DFT results

A surface Ta atom (bonded to 5 N, and to O of the adsorbate; 0.7 Å below the adsorbate-free surface's top heavy atom; one of 2 alike) beside intact adsorbed acetylacetone (enol) on clean, distorted cubic TaN(100) surface (θ = 0.65 nm⁻²) was studied in RPBE ΔSCF on r²SCAN+rVV10 geometries (remark: its lab check passed, but had no case like this; the thin slab distorts; the surface is metastable, as it has a lower form; the slab is probably too thin, so it may be 0.4 eV off; its calibration, in a metal, may not carry over; at best metastable, as a reacted form is lower), where its core-level Ta 4f7/2 binding energy (from the Fermi level, calibrated to one measured line) equals 23.97 eV.